## InAl<sub>5</sub>P<sub>2</sub>Sb<sub>4</sub> (P1), point defect V<sub>P</sub> (q = 0) (next to 3 Al and 1 In), 36-atom cell
hybrid DFT (HSE06) results
calculated widest gap near the Fermi level: 0.392 eV
calculated gap between filled and empty levels: 0.000 eV